Calculated properties

According to LDA, a neutral Rb vacancy in RbO8 (P4/mmm) (36-atom cell) has a density of electronic states g(E) within roughly 0.4 eV on either side of the Fermi level of 0.367 states/eV per atom.

At the PBEsol level, a Nb_{U} center (next to 2 Fe and 12 Si) in Fe2 Si7 U3 (P2/m, monoclinic) (1 of 6 replaced) shows a density of electronic states g(E) within roughly 0.4 eV on either side of the Fermi level of 1.264 states/eV per atom, a near-EF spin polarization of 42.24 %, a net spin magnetization integrated over the cell of 6.248 μB and a maximum atom-resolved spin moment of 1.400 μB.